formula; case; method; remark; vertical level above valence band of 4H-SiC (charge -2 to -1) [eV]; relaxation energy after the vertical transition (charge -2 to -1) [eV]; mass-weighted displacement ΔQ between the charge states (-1/-2) [amu^½ Å]
interstitial O near the interface of SiO2 on the polar faces of 4H-SiC (model 3); 4.6 Å into the 4H-SiC from interface 1, the Si face, (0001), of 4H-SiC against SiO2, bonded to 1 C + 1 Si at charge 0, bonded to 3 Si at charge -2; HSE06; "one site in one model; a metastable level; this method missed its lab check; includes rebonding"; 0.72; 1.42; 7.5